Calculated properties

formula & symmetry & method & volume [Å³/atom] \\
\hline
MoIn & Pm-3m, cubic & r2SCAN meta-GGA & 18 \\
IrAg3 & Pm-3m, cubic & PET-OMat-S (machine-learned potential) & 17 \\